DFT results

(101)-oriented alpha-cristobalite SiO₂ with 4.9 Q3 Si-OH surface sites per nm², band of the Mo-N stretch of NH bonded to Mo and N (one mode per cell) at the reacting site after the step O-MoCl4* + N2H4 → O-MoCl3(NHNH2)* + HCl (earlier: MoCl5 binds at O-H and loses Cl as HCl), supercell cross-section 1.6 nm²; GGA-PBEsol (remark: such values missed their lab check in r2SCAN+rVV10; the product may have lower forms); wave number (harmonic): 574 cm-1